crystal	space group	system	method	remark	formation enthalpy [eV/atom]	experiment
PbSnI₆	R3	free-standing 2D crystal, layer count 1	r²SCAN+rVV10	doubtful: it includes the strain energy of another functional's geometry	-0.72	-
cubic gadolinia	-	-	r²SCAN+D4	doubtful: it includes the strain energy of another functional's geometry	-3.77	formation enthalpy -1819.6 kJ/mol (298.15 K)
Zn₆Te₂S₃Se	Pmm2	-	DFT-PBEsol	-	-0.61	-
In₄AlP₃Sb₂	R3m	-	DFT (LDA)	doubtful: it includes the strain energy of another functional's geometry	-0.17	-
TaSn₂GeO₈	I-42m	-	DFT-PBE	-	-1.80	-
LiPd	P-6m2	-	DFT-PBE	doubtful: it includes the strain energy of another functional's geometry	-0.43	-
SnGe₂SiO₈	P2	-	SevenNet-0 (machine-learned potential)	-	-1.81	-
ZnSiBi₂	I-42d	-	r²SCAN+SOC	doubtful: it includes the strain energy of another functional's geometry	0.23	-
TaVMoWO11	R3m	-	PBE+D3(BJ)	-	-2.23	-
ZrSnSe₄	P2/m	free-standing 2D crystal, layer count 1	DFT (LDA)	doubtful: it includes the strain energy of another functional's geometry	-0.72	-
Hf₂Ti₂NbN₅	Imm2	-	DFT-r2SCAN	-	-1.74	-
PtBi₂ (platinum dibismuthide)	I4/mmm	-	DFT-PBE	-	-0.11	-